Computed values

PBEsol run on rhombohedral Ge2Si5 (#160), Al_Si center (site 4 of 10), on 1 of 30 sublattice sites finished: lattice constant a = 3.902 Å, lattice constant c = 66.78 Å, mean distance from the doped site to its 4 nearest neighbours = 2.439 Å, change in volume per atom = 0.508 %
PBE run on K4Sn5Si7P12 (Pm) finished: hole mass (harmonic mean over directions) = 2.996 m_e, energy of mixing from KSn3P3 and KSi3P3 in the Pnma structure = 18.45 meV/atom
PBEsol run on WMoSe4 (Pmmn), sheet, 1 layer finished: electron affinity = 3.7 eV
MACE-MPA-0 (machine-learned potential) run on monoclinic ordered Sn0.5Ge0.25Si0.25 (#12) finished: lowest optical phonon at the zone centre (negative if imaginary) = 37.48 cm⁻¹
RPBE run on Bi2GaSbS6, sheet (remark: doubtful) finished: electron affinity = 4.8 eV
PBEsol+D3(BJ)-ATM run on CuAu-ordered AlGaN2 (P-4m2) finished: static dielectric constant = 9
LDA run on trigonal WMoS3Te (#156), P_S center (site 1 of 3), on 1 of 12 sublattice sites (remark: doubtful: it includes the strain energy of another functional's geometry) finished: substitution energy = 1.6 eV
PBEsol run on tetragonal ScCu2PS2 (#139) finished: density of states within about 0.2 eV of the Fermi level = 0.741 states/eV per atom